Simulation summary

We ran DFT-r2SCAN on KHgAsO₄ in I-4 and found that its heat of formation is -1.28 eV/atom.